LaNiCuSi (P6_3mc, #186) was studied in HSE06, where its density of electronic states g(E) within roughly 0.2 eV on either side of the Fermi level equals 0.501 states/eV per atom. Sc6Sn2SiTe3 (C2/m, #12) was studied in r²SCAN (remark: without LO-TO splitting), where its maximum zone-center phonon frequency (no LO-TO splitting) equals 294 1/cm. Within TPSSh, ordered MgSe0.125S0.125Te0.75 (Pm, #6) is found to have a calculated bandgap energy of 3.25 eV. ordered In0.75Al0.25As0.75Sb0.25 (Pmm2, #25) was studied in r²SCAN, where its lowest optical phonon frequency at Γ (imaginary shown as negative) equals 42.14 1/cm.